Zr2SiGeO8 (I-4m2) by GGA-PBEsol => bulk modulus 212 GPa
hafnium tantalum niobium carbide (Hf<sub>3</sub>Ta<sub>2</sub>NbC<sub>6</sub>) (P-1), neutral Nb-on-Hf antisite (site 1 of 2), 24-atom host supercell, chemical potentials taken from the elemental phases by r2SCAN+D3(BJ)-ATM (remark: doubtful: it includes the strain energy of another functional's geometry) => formation energy 1.08 eV
Hf<sub>3</sub>TiC<sub>3</sub>N (Amm2) by MS-PBEl => volume 11.7 Å³ per atom
Mg<sub>2</sub>Au<sub>2</sub>Ag intermetallic (P4/mbm) by r2SCAN-L => density of states within about 0.2 eV of the Fermi level 0.327 states/eV per atom
potassium calcium bromide (K<sub>2</sub>CaBr<sub>4</sub>) (C2/m) by GAM => computed band gap 4.01 eV
Hf<sub>3</sub>WAl<sub>8</sub> intermetallic (R3m), Pb incorporated on the Al sublattice (site 2 of 4), 1 of 32 replaced by TASK => density of states within about 0.4 eV of the Fermi level 0.438 states/eV per atom
Cu<sub>2</sub>CdSiS<sub>2</sub>Te<sub>2</sub> (Fmm2) by r²SCAN => hole mass (harmonic mean over directions) 0.500 m_e
tungsten molybdenum nitride (WMo<sub>5</sub>N<sub>3</sub>) (P3m1), neutral Mo-on-W antisite, 36-atom host supercell, chemical potentials taken from the elemental phases by GGA-PBEsol => formation energy -0.23 eV
Cs₂CeI₃Br₃ (P1) by SOGGA => volume 40.3 Å³ per atom
Cd<sub>6</sub>S<sub>5</sub>Se (R3), neutral native S interstitial, 24-atom host supercell, chemical potentials taken from the elemental phases by PBEsol+D3(BJ) (remark: doubtful: it includes the strain energy of another functional's geometry) => formation energy 0.66 eV
Sc<sub>3</sub>CoAl<sub>3</sub>Sn<sub>2</sub> intermetallic (P-62m), (10-10) facet, d<sub>slab</sub> = 6.0 Å by HSE => computed band gap 0.00 eV
Nb<sub>4</sub>Ru<sub>5</sub>Zn intermetallic (P4/mmm) by HSE => density of states within about 0.2 eV of the Fermi level 0.630 states/eV per atom
LiH<sub>2</sub>AsOF<sub>6</sub> (Imma), neutral vacant H site, simulation box of 44 atoms by OFR2 => net spin moment of the cell 1 μB
BiSb3Se6 (P21/m) by r²SCAN => hole mass (harmonic mean over directions) 0.568 m_e
Cr3Pd2, (110) film, about 8 Å thick, with Ta for the outermost Cr by r²SCAN (remark: doubtful) => density of states within about 0.2 eV of the Fermi level 0.556 states/eV per atom, spin polarisation near the Fermi level 39.81 %, largest spin moment on one atom 2.856 μB
HfCuZn intermetallic (P31m), In incorporated on the Zn sublattice, 1 of 9 replaced by HSE => density of states within about 0.4 eV of the Fermi level 0.429 states/eV per atom
PdNiIn<sub>2</sub> intermetallic (Fm-3m) by MACE-MPA-0 (machine-learned potential) => formation energy -0.28 eV per atom
LaPd<sub>2</sub>Ga intermetallic (P6<sub>3</sub>/mmc), (10-10) facet, d<sub>slab</sub> = 3.8 Å by vdW-DF3-opt1 (remark: doubtful: it includes the strain energy of another functional's geometry) => surface energy 1.57 J/m²
AlB2-type zirconium diboride, Cu incorporated on the Zr sublattice, Cu doping level: 25% by vdW-DF2 => density of states within about 0.4 eV of the Fermi level 0.251 states/eV per atom
potassium iridium sulfide (KIrS<sub>2</sub>) (P-3m1), (11-20) facet, d<sub>slab</sub> = 11.0 Å by r²SCAN => ionization potential 3.47 eV
hafnium silver antimonide (Hf<sub>6</sub>AgSb<sub>2</sub>), (10-10)-oriented slab, ≈13-Å-thick layer, indices in the ordered crystal's lattice basis by SCAN+rVV10 => density of states within about 0.2 eV of the Fermi level 0.857 states/eV per atom
radium zirconium oxide (Ra<sub>2</sub>ZrO<sub>4</sub>) (I4/mmm) by HSE => computed band gap 4.53 eV
Cs2LiIrBr6 (P-3m1) by GGA-PBEsol => computed band gap 1.62 eV
zinc diphosphide (ZnP<sub>2</sub>) (Pna2<sub>1</sub>), (100) facet, d<sub>slab</sub> = 18.4 Å by GGA-PBEsol => electron affinity 3.72 eV